Simulation summary

Task: estimate the r2SCAN+rVV10 result for Sr$_{6}$Sn$_{2}$NF (Fm$\bar{3}$m).
Answer: electrons per atom (filled shells, Sn 5s) 1.7, band centre from the valence band top (filled shells, Sn 5s) -6.72 eV, electrons per atom (filled shells, Sn 5p) 4.4, band centre from the valence band top (filled shells, Sn 5p) -1.33 eV, electrons per atom (filled shells, N 2p) 4.9 and band centre from the valence band top (filled shells, N 2p) -2.51 eV

Q: What does r2SCAN+U give for Ca$_{2}$NiOsO$_{6}$ (P2$_{1}$/c)?
A: The states at the Fermi level per eV per atom of its element (Ca 3d) is 0.031, the states at the Fermi level per eV per atom of its element (Ni 3d) is 0.059, the states at the Fermi level per eV per atom of its element (Os 5d) is 1.08 and the states at the Fermi level per eV per atom of its element (O 2p) is 0.19.

Q: What does r²SCAN give for La$_{2}$RuIr$_{3}$ (P6$_{3}$/mmc)?
A: The volume is 19.0 Å³/atom.

Q: What does r2SCAN+U+rVV10 give for GaCrF$_{3}$ (P$\bar{1}$)?
A: The energy above hull is 210 meV/atom and the density is 3.99 g/cm³.

Q: What does r2SCAN+U give for MnSn$_{2}$O$_{6}$ (P4$_{2}$/mnm)?
A: The magnetisation is 0.35 T.

Q: What does r2SCAN+rVV10 give for C$_{3}$H$_{4}$N$_{9}$O$_{3}$Rb (P$\bar{1}$)?
A: The nearest neighbours (Rb–O) is 2.88 Å.

Q: What does r2SCAN+rVV10 give for FrRbVS$_{3}$ (C2/m)?
A: The electrons per atom (filled shells, Rb 4p) is 6.0, the band centre from the valence band top (filled shells, Rb 4p) is -11.17 eV, the electrons per atom (filled shells, V 3d) is 3.8, the band centre from the valence band top (filled shells, V 3d) is -2.67 eV, the electrons per atom (filled shells, S 3p) is 4.8 and the band centre from the valence band top (filled shells, S 3p) is -2.79 eV.

Q: What does r2SCAN+rVV10 shifted to the HSE06 gap give for BaCuCmSe$_{3}$ (Cmcm)?
A: The refractive index at 589 nm (along a) is 2.90, the refractive index at 589 nm (along b) is 2.78 and the refractive index at 589 nm (along c) is 2.91.

Q: What does r2SCAN+rVV10 shifted to the HSE06 gap give for TlIBr (I4/mmm)?
A: The refractive index at long wavelengths is 2.39, the electronic permittivity is 5.72, the refractive index at 589 nm is 2.67, the birefringence at long wavelengths is 0.891, the birefringence at 589 nm is 1.333 and the onset of direct absorption at 1 per μm is 2.67 eV.

Q: What does r2SCAN+rVV10 give for SrPtCl$_{6}$ (C2/c)?
A: The field gradient Vzz (Sr) is 3.21 ×10²¹ V/m², the field gradient's asymmetry (Sr) is 0.33, the quadrupole coupling size (Sr) is 23.7 MHz and the highest NQR line (Sr) is 3.91 MHz.

Task: estimate the r2SCAN+rVV10 result for CsHgCl$_{3}$ (P3$_{2}$).
Answer: energy of formation -1.50 eV/atom

Task: estimate the r2SCAN+U result for lithium nickel borate (P$\bar{1}$).
Answer: electron mass (at 3° from b) 5.5 m_e and electron mass (at 29° from [10−1]) 41 m_e

Task: estimate the r2SCAN+rVV10 result for InCrS$_{3}$ (Cmc2$_{1}$).
Answer: calculated band gap 1.33 eV

Task: estimate the r²SCAN result for CuNiMn$_{4}$Se$_{8}$ (F$\bar{4}$3m).
Answer: shear modulus 24.3 GPa, Young's modulus 65.2 GPa, Poisson ratio 0.34, density 5.71 g/cm³, hydrostatic bulk modulus 69.1 GPa and universal anisotropy index 0.51

Q: What does r²SCAN give for Sr$_{8}$In$_{2}$Sn (C2/m)?
A: The plasma frequency is 1.49 eV, the rms Fermi velocity is 3.14 ×10⁵ m/s, the resistivity times mean free path is 73.5 ×10⁻¹⁶ Ω m², the lowest plasma frequency is 1.29 eV, the highest plasma frequency is 1.67 eV and the resistivity times mean free path along best axis is 62.9 ×10⁻¹⁶ Ω m².

Q: What does HSE give for Ca$_{3}$Al$_{2}$Sb$_{4}$ (Pnnm)?
A: The calculated least direct gap is 0.58 eV, the calculated band gap with spin-orbit coupling is 0.43 eV and the calculated least direct gap with spin-orbit coupling is 0.43 eV.

Task: estimate the r²SCAN result for Y6AgAu5 (Cmmm).
Answer: energy of formation -0.82 eV/atom

Q: What does r2SCAN+rVV10 give for La$_{5}$Y$_{3}$P$_{8}$ (R$\bar{3}$m)?
A: The absorption of a small sphere in water (400 to 700 nm) is 11 μm²/μm³ and the absorption of a small sphere in water (700 to 1350 nm) is 4.6 μm²/μm³.

Task: estimate the r²SCAN result for Co3Ir (P63/mmc).
Answer: absorption of a small sphere in water (400 to 700 nm) 8.5 μm²/μm³ and absorption of a small sphere in water (700 to 1350 nm) 3.3 μm²/μm³

Q: What does r2SCAN shifted to the HSE06 gap give for RbCdClF$_{2}$ (P4mm)?
A: The refractive index at 589 nm (across c) is 1.55 and the refractive index at 589 nm (along c) is 1.61.

Q: What does r²SCAN give for Ir$_{5}$Zn (P4/mmm)?
A: The reflectance (450 nm) is 69 %, the reflectance (550 nm) is 71 %, the reflectance (633 nm) is 68 % and the reflectance (650 nm) is 69 %.

Q: What does r2SCAN+rVV10 give for C$_{14}$H$_{11}$IN$_{2}$S (P$\bar{1}$)?
A: The calculated least direct gap is 2.78 eV and the calculated band gap with spin-orbit coupling is 2.70 eV.

Task: estimate the r2SCAN+rVV10 result for Cs$_{2}$SnS$_{3}$ (C2/m).
Answer: mean Bader charge (Cs) 0.82 e, mean Bader charge (Sn) 1.55 e and mean Bader charge (S) -1.06 e

Task: estimate the r²SCAN result for Dy$_{2}$MgGe$_{2}$ (P4/mbm).
Answer: shear modulus 62.6 GPa, Young's modulus 149 GPa, Poisson ratio 0.19, density 7.42 g/cm³, hydrostatic bulk modulus 79.8 GPa and universal anisotropy index 0.38